Calculated properties

At the DD-r²SCANH with spin-orbit coupling level, monoclinic As2Se3 shows a calculated band gap of 2.08 eV. Experimentally, it has a band gap of 2.1 eV (crystalline).
At the DFT-r2SCAN level, the (010) fergusonite NbLuO4 surface shows a surface energy of 0.81 J/m².
According to DFT-r2SCAN, tetragonal Rh2KAs2 (I4/mmm) has a bulk modulus of 53 GPa.
According to DFT-r2SCAN, the (211) tetragonal W2Si surface (I4/mcm) has a work function of 4.60 eV.
According to rev-vdW-DF2, trigonal ordered AlSe0.5S0.5 (P3m1) has a net moment of 0.00 μB per atom.
According to r²SCAN+rVV10, the (210) cubic IrTcTi2 surface (Fm-3m) has a surface energy of 3.51 J/m².
According to DFT-r2SCAN, Sn2Pr2O7 pyrochlore has an energy of formation of -2.76 eV per atom.
According to r²SCAN+rVV10, tetragonal Pt3LaAs (P4/nmm) has a bulk modulus of 161 GPa.
According to DFT-r2SCAN, the (0001) rhombohedral GaAg2Ba surface (R-3m) has a work function of 1.86 eV.
At the DFT-r2SCAN level, cubic GaNi2Mg3 (Fd-3m) shows a density of 4.65 g/cm³, an energy above competing phases of -38 meV/atom, a cohesive energy of 3.18 eV/atom and a states at Fermi level of 0.42 per eV per atom.
According to r²SCAN+U, a V_O[0] center in monoclinic Fe4Bi3LaO12 (Pm) (O-rich) has a defect formation energy of 3.70 eV.
At the learned potential, on a structure that it relaxed and DFT didn't level, the (101) orthorhombic NiFeSi surface (Pnma) (slab: large) shows an adsorption energy of Cl by a learned potential, on a structure that it relaxed and DFT didn't of -1.67 eV, an adsorption energy of OH by a learned potential, on a structure that it relaxed and DFT didn't of -0.87 eV and an adsorption energy of Cl less that of OH by a learned potential, on a structure that it relaxed and DFT didn't of -0.798 eV.
According to HSE06, as a correction to r²SCAN, the (101) tetragonal TaBO4 surface (I4_1/amd) has an electron affinity by HSE06 of 2.93 eV and an ionisation energy by HSE06 of 8.18 eV.
According to DFT-HSE06, AgCs2SbCl6 double perovskite has a calculated least direct gap of 3.26 eV.
At the DFT-HSE06 level, tetragonal GaInCu2Te4 (I-4) shows a net moment of 0.00 μB per atom.
At the DFT-r2SCAN level, the (211) cubic AuRhNb6 surface (Pm-3) shows a surface energy of 2.47 J/m².